Calculated properties

Within r2SCAN, WMg2CaN4 (space group #31) (T/K = 600) is found to have a Λ_median of heat-carrying phonons of 46 nm, a κ-weighted median phonon speed of 3.2 km s⁻¹ and a median relaxation time of heat-carrying phonons of 12 ps. Within r2SCAN, RbBe2BO3F2 (space group #155) (T/K = 300) is found to have a Λ_median of heat-carrying phonons of 4.7 nm, a κ-weighted median phonon speed of 3.6 km s⁻¹ and a median relaxation time of heat-carrying phonons of 1.2 ps. Within r2SCAN, U2CoS5 (space group #15) (T/K = 300) is found to have a Λ_median of heat-carrying phonons of 11 nm, a κ-weighted median phonon speed of 1.8 km s⁻¹ and a median relaxation time of heat-carrying phonons of 5.9 ps. Within r2SCAN, Al2Ca2SiO7 (space group #4) (T/K = 300) is found to have a Λ_median of heat-carrying phonons of 4.1 nm, a κ-weighted median phonon speed of 3.1 km s⁻¹ and a median relaxation time of heat-carrying phonons of 1.3 ps. Within r2SCAN, anti-ReO3 Cu3N (T/K = 300) is found to have a Λ_median of heat-carrying phonons of 8.4 nm, a κ-weighted median phonon speed of 3.3 km s⁻¹ and a median relaxation time of heat-carrying phonons of 4.0 ps. Within r2SCAN, Na5AuO4 (space group C2/m) (at 300 K) is found to have a Λ_median of heat-carrying phonons of 30 nm, a κ-weighted median phonon speed of 2.7 km s⁻¹ and a median relaxation time of heat-carrying phonons of 11 ps. Within r2SCAN, Hf2Mg2BaO7 (space group #139) (T/K = 300) is found to have a Λ_median of heat-carrying phonons of 7.5 nm, a κ-weighted median phonon speed of 2.9 km s⁻¹ and a median relaxation time of heat-carrying phonons of 3.1 ps. Within r2SCAN, YO2 (space group #2) (T/K = 300) is found to have a Λ_median of heat-carrying phonons of 29 nm, a κ-weighted median phonon speed of 3.3 km s⁻¹ and a median relaxation time of heat-carrying phonons of 7.4 ps. alpha-Ga5Fe6 (T/K = 600) was studied in r2SCAN, where its Λ_median of heat-carrying phonons equals 8.9 nm, its κ-weighted median phonon speed equals 2.6 km s⁻¹ and its median relaxation time of heat-carrying phonons equals 3.0 ps. Tl2SiS3 (space group #2) (T/K = 300) was studied in r2SCAN+rVV10, where its Λ_median of heat-carrying phonons equals 9.0 nm, its κ-weighted median phonon speed equals 1.2 km s⁻¹ and its median relaxation time of heat-carrying phonons equals 7.3 ps. Within r2SCAN, InScMnS4 (space group #74) (T/K = 600) is found to have a Λ_median of heat-carrying phonons of 53 nm, a κ-weighted median phonon speed of 2.8 km s⁻¹ and a median relaxation time of heat-carrying phonons of 15 ps. Within r2SCAN, MgMnSc4S8 (space group R3m) (at 600 K) is found to have a Λ_median of heat-carrying phonons of 32 nm, a κ-weighted median phonon speed of 3.0 km s⁻¹ and a median relaxation time of heat-carrying phonons of 8.8 ps.